Calculated properties

Al3 Cu5 Pt4 Ta2 Ti2 (space group #42)
functional: PET-OMat-S (machine-learned potential)
E_form: -0.41 eV per atom

Au3 Pt1 Y4 (space group #25)
functional: r2SCAN
mean density of states in a window of roughly ±0.4 eV centred on EF: 0.648 states/eV per atom